Calculated properties

* wurtzite ZnO doped with Sc (8.33% of cation sites), charge-compensated by cation vacancies (4.17% of cation sites), zero external stress, random alloy modelled by one Zn₄₂Sc₄O₄₈ SQS, no domain walls: r²SCAN (remark: not checked against measurements) piezoelectric coefficient e31 -0.50 C/m2, piezoelectric coefficient e15 -0.39 C/m2, e31,f -1.80 C/m2